First-principles data

1. ZrPtRuZn in F-43m: WC density of states within about 0.2 eV of the Fermi energy 0.158 states/eV per atom, mean magnitude of the group velocity on the Fermi surface 4.841 10⁵ m/s
2. TaTi3CN in Cm: PET-OMat-S (machine-learned potential) lowest Γ-point phonon frequency excluding acoustic modes (imaginary reported as negative) 157.1 cm^-1
3. Ga3AlN3As in #6, -2.4% equibiaxial strain in (001): SevenNet-0 (machine-learned potential) (remark: doubtful: it relaxed to a cell whose proportions differ from the given one's by over 8%) lowest Γ-point phonon frequency excluding acoustic modes (imaginary reported as negative) 68.29 cm^-1
4. CdZn2SSe2 in #44, constrained to the MgZn2SSe2 lattice: PBE0 calculated min. direct gap 2.898 eV
5. La2TiNbGe2 in P-4m2: HISS calculated Eg 0.0 eV
6. LaBi2O4I in #123: DFT-PBEsol heat of formation -2.0 eV per atom
7. Ti3VC2Ga2 in #156: DFT-PBEsol elastic constant C33 288.5 GPa, elastic constant C44 124.2 GPa, νH 0.207, speed of sound (longitudinal, polycrystalline) 7.334 km/s, polycrystalline transverse sound velocity 4.456 km/s, θD^el 625.8 K
8. Sc2PAs in #166: optB88-vdW heat of formation -1.6 eV per atom
9. CaZrGeO5 in #15: DFT-r2SCAN average electron effective mass 0.53 m0
10. Sc2AlN3 in I4/mmm, at 4.5 GPa: DFT-PBEsol volume per atom 10 Å3/atom
11. Pt3Au6ZnHg2 in #35, +2% equibiaxial strain in (100): HSEsol density of states within about 0.4 eV of the Fermi energy 0.253 states/eV per atom, strain energy 4.254 meV per atom, half-trace of the in-plane stress tensor (compression negative) 1.948 GPa
12. MgZn3O4 in #115, +3% equibiaxial strain in (001): DFT-PBEsol strain energy 5.723 meV per atom, half-trace of the in-plane stress tensor (compression negative) 2.532 GPa
13. Ga2AlAsSb2 in #119: PET-OMat-S (machine-learned potential) volume per atom 22 Å3/atom
14. anti-CdCl2-type diyttrium carbide, +4.5% [11-20]/[1-100] shear strain: DFT-r2SCAN density of states within about 0.2 eV of the Fermi energy 0.753 states/eV per atom, mean magnitude of the group velocity on the Fermi surface 2.372 10⁵ m/s, strain energy 7.508 meV per atom, shearing stress 2.317 GPa
15. Hg4SeTe3 in #38: DFT-PBEsol (remark: metallic, and in good metals electrons carry most of the heat; the lattice part leaves out scattering by electrons, so may be too high) lowest Γ-point phonon frequency excluding acoustic modes (imaginary reported as negative) 15.34 cm^-1, mean phonon thermal conductivity κph at a temperature of 300 K 1.296 W/mK, κl,avg (300 K, no isotope scattering) 1.298 W/mK
16. Ga4NP2Sb in #156, -2% uniaxial deformation along [1-100]: AM05 density of states within about 0.2 eV of the Fermi energy 0.127 states/eV per atom